Computed values

- α-cristobalite SiO2(101) with 4.9 single silanols per nm², C atom (in a molecule with no bond to the surface; bonded to 3 H and C; one of 4 alike) of intact adsorbed SiH3(NiPr2), coverage 0.61 per nm²: HSE06 ΔSCF on r2SCAN+rVV10 geometries (remark: not checked against measurements) C 1s core-level shift with respect to C bound to 3 H and another C in gaseous SiH3(NiPr2) 0.07 eV